First-principles data

| formula | system | functional | remark | result |
|---|---|---|---|---|
| amorphous SiO2 with 2.1 OSiMe3 and 2.1 OH per nm² | O atom (in CH2O2; bonded to C, and to Si of the surface) of reacted HCOOH (turned into C2H5O2 (with CH3 from the slab, on Si)), coverage 0.69 per nm² | r²SCAN on r²SCAN+rVV10 geometries | one small patch, and a learned potential made the glass; the surface is metastable, as it has a lower form; other products may be lower | Bader charge of O (ground state) -1.40 e; Bader charge of O (with the core hole, counting its charge) -0.79 e; adsorbate's gain of Bader electrons with the core hole (which overstates the charge transfer) 0.38 |
| underdense amorphous InGaZnO4 of density 4.75 g/cm³ | O atom (bonded to 1 In and 2 Ga at 1.85 to 2.15 Å), defect-free, quenched sample 5 | LAK on r²SCAN geometries | such values missed their lab check; a learned potential made the glass | quadrupole coupling C_Q of ¹⁷O 4.85 MHz |